Calculated properties

## Li2FeP2S6 (P312, #149)
PBEsol results
a-axis length: 5.929 angstrom
lattice parameter c: 6.465 angstrom
mass per unit volume: 2.734 g cm⁻³
mean nearest-neighbor separation: 2.181 angstrom

## GePb2O6 (C222, #21)
PBEsol results
theoretical minimum vertical band gap: 0.821 eV

## CoMnO3 (R-3), +3% uniaxial strain along [0001]
PET-OMat-S (machine-learned potential) results
total energy per atom referenced to zero strain: 5.425 meV atom⁻¹
applied uniaxial stress (σ > 0 for tension): 5.861 GPa

## WMoTe4 (tungsten molybdenum telluride), two-dimensional (2D) nanosheet
MS2 results
CBM depth below vacuum: 3.7 eV